{"compound": "ordered ZrIrSi0.75Ge0.25", "space_group": "Pm", "system": "-3% uniaxial strain along [100]", "method": "MACE-MPA-0 (machine-learned potential)", "strain energy Es [meV atom⁻¹]": 9.485, "σ_uniaxial (tensile > 0) [GPa]": -6.090}
{"compound": "Cs3RbIr2Cl2Br10", "space_group": "Pmm2", "system": "at 8 GPa", "method": "DFT-LDA", "remark": "doubtful: the smearing may have much effect on the result", "magnetic moment per atom [μB/atom]": 0.00}
{"compound": "IrCo4Ni2", "space_group": "R3m", "system": "-3% biaxial strain in the (0001) plane", "method": "DFT (PBEsol)", "atomic volume [A^3/atom]": 10.7}
{"compound": "MgCdHgTe3", "space_group": "C222_1", "method": "HSE06 hybrid DFT", "remark": "doubtful: differences from other cells or methods may come from unequal k-meshes, smearings or other settings", "computed band gap Eg [eV]": 1.43}